Computed values

We ran r2SCAN+rVV10 on Nb3Pd4Si4 [Immm] and found that its formation energy is -0.59 eV per atom.
We ran GGA-PBEsol on MoCo4Al5 [P4/mmm] and found that its formation energy is -0.50 eV per atom.
We ran HSE on C1 N1 [#58] (at 16 GPa) and found that its volume is 5.8 Å³ per atom.
We ran PET-OMat-S (machine-learned potential) on Al2 Mg1 Pt5 [#139] and found that its bulk modulus is 175 GPa.
When As1 Hf6 Sb2 [#189] is calculated with HSE, the formation energy is -0.66 eV per atom.
We ran rVV10 on Br4 C4 S3 [#2] ((010)-plane biaxial strain: -0.75%) and found that its volume is 22.2 Å³ per atom.
We ran GGA-PBEsol on Cs3 O4 V1 [#44] and found that its electron effective mass is 0.67 electron masses.
We ran TM on Ge1 Ni5 Si1 [#123] and found that its density of states within about 0.2 eV of the Fermi level is 0.274 states/eV per atom.
When C1 Se2 Sn6 [#12] is calculated with GGA-PBEsol, the density of states within about 0.2 eV of the Fermi level is 0.368 states/eV per atom.
When Pu1 Ru2 Si2 [#69] ((001)-plane biaxial strain: +3.6%) is calculated with r²SCAN (remark: not the ground state), the computed band gap is 0.00 eV.
When Au1 Cu2 Ni3 Sn2 [#38] (uniaxial strain ∥ [001]: +2%) is calculated with SevenNet-l3i5 (machine-learned potential), the energy relative to the unstrained cell is 1.296 meV/atom and the uniaxial stress, positive in tension is 1.426 GPa.
When Se6 Si5 [#12] is calculated with GGA-PBEsol, the volume is 19.9 Å³ per atom.
We ran r²SCAN on Ag2 Ca3 Ga1 [#123] and found that its density of states within about 0.2 eV of the Fermi level is 0.569 states/eV per atom.
When O4 Pb2 Ti1 [#139] (fixed Ca2TiO4 cell) is calculated with GLLB-SC, the computed band gap is 2.16 eV.
We ran GGA-PBEsol on Ir1 La4 O7 [#12] and found that its density of states within about 0.4 eV of the Fermi level is 0.230 states/eV per atom.
We ran r²SCAN on Co3 Ni4 Ru1 Si4 [#6] and found that its spin polarisation near the Fermi level is -31.35 % and its largest spin moment on one atom is 1.302 μB.